We ran r²SCAN on Ba$_4$Ca$_2$Al$_9$ in R3m and found that its magnetic moment is 0.00 Bohr magnetons per atom.
When ThPt$_6$B$_2$ in R-3m is calculated with r²SCAN, the magnetic moment is 0.00 Bohr magnetons per atom.
When ZnAl2S4 in Fd-3m is calculated with r²SCAN+rVV10, the magnetic moment is 0.00 Bohr magnetons per atom.
When Na2MoO4 in Fd-3m is calculated with r²SCAN, the magnetic moment is 0.00 Bohr magnetons per atom.
We ran r²SCAN+rVV10 on BPSe2S2 in P1 and found that its magnetic moment is 0.00 Bohr magnetons per atom.
When CuNbS2 in P63mc is calculated with r²SCAN, the magnetic moment is 0.00 Bohr magnetons per atom.
We ran r²SCAN on Np$_2$CoSb$_3$ in P4mm (remark: the magnetic order is undecided) and found that its magnetic moment is 0.00 Bohr magnetons per atom.
We ran r²SCAN+rVV10 on Ra$_3$SbN in Pm-3m and found that its magnetic moment is 0.00 Bohr magnetons per atom.
When orthorhombic InS in Pnnm is calculated with r²SCAN+rVV10, the magnetic moment is 0.00 Bohr magnetons per atom.
When KZr2Se4 in P2/m is calculated with GGA-PBE, the magnetic moment is 0.00 Bohr magnetons per atom.
We ran GGA-PBE on WIr$_3$ in Pm-3m and found that its magnetic moment is 0.00 Bohr magnetons per atom.
We ran GGA-PBE on CsCl-type TiRe and found that its magnetic moment is 0.00 Bohr magnetons per atom.
We ran GGA-PBE on PtGeP in P2$_1$3 and found that its magnetic moment is 0.00 Bohr magnetons per atom.
When BaBr$_2$·H$_2$O in P2$_1$/m is calculated with r²SCAN, the magnetic moment is 0.00 Bohr magnetons per atom.
When BaLa$_2$O$_2$F$_4$ in P4/nmm is calculated with r²SCAN+rVV10, the magnetic moment is 0.00 Bohr magnetons per atom.
We ran r²SCAN+rVV10 on NaLuSnO$_4$ in Pnma and found that its magnetic moment is 0.00 Bohr magnetons per atom.
When LiHS in Ama2 is calculated with r²SCAN+rVV10, the magnetic moment is 0.00 Bohr magnetons per atom.
When NbZnB in Cmcm is calculated with r²SCAN, the magnetic moment is 0.00 Bohr magnetons per atom.
When Cs$_2$TaVO$_6$ in P2$_1$ is calculated with r²SCAN, the magnetic moment is 0.00 Bohr magnetons per atom.
When YBi$_4$O$_4$Cl$_7$ in P-1 is calculated with HSE06+D3, the magnetic moment is 0.00 Bohr magnetons per atom.
When CsLiWO$_4$ in I-4 is calculated with r²SCAN, the magnetic moment is 0.00 Bohr magnetons per atom.
When MnBa2H7 in Imm2 is calculated with r²SCAN, the magnetic moment is 0.00 Bohr magnetons per atom.
When LaRuSb in P4/nmm is calculated with r²SCAN, the magnetic moment is 0.00 Bohr magnetons per atom.
We ran r²SCAN on CaSbO$_2$I in P2$_1$/m and found that its magnetic moment is 0.00 Bohr magnetons per atom.
We ran r²SCAN on CdBe15S16 in I-43m and found that its magnetic moment is 0.00 Bohr magnetons per atom.
We ran r²SCAN+rVV10 on NaMgAs in P4/nmm and found that its magnetic moment is 0.00 Bohr magnetons per atom.
We ran r²SCAN+rVV10 on LiOsP in P4/nmm and found that its magnetic moment is 0.00 Bohr magnetons per atom.
We ran r²SCAN on InAlSb2O8 in C2/c and found that its magnetic moment is 0.00 Bohr magnetons per atom.
When orthorhombic Cd$_2$SnO$_4$ is calculated with r²SCAN, the magnetic moment is 0.00 Bohr magnetons per atom.
We ran GGA-PBE on YAsTe in Cmcm and found that its magnetic moment is 0.00 Bohr magnetons per atom.
When PbFCl-type EuOCl is calculated with r²SCAN (remark: the magnetic order is undecided), the magnetic moment is 2.00 Bohr magnetons per atom.
We ran r²SCAN on Lu$_3$Ir in Pnma and found that its magnetic moment is 0.00 Bohr magnetons per atom.